Computed values

When the (11-20) surface of Sn2SeTe (R-3m) (8.6 Å film) is calculated with DFT-PBE (remark: doubtful: it includes the strain energy of another functional's geometry), the specific surface energy is 0.19 J m⁻².
When Al2NP (11-20) (R3m) (6.9 Å film) is calculated with RPBE (remark: doubtful: it includes the strain energy of another functional's geometry), the specific surface energy is 0.34 J m⁻².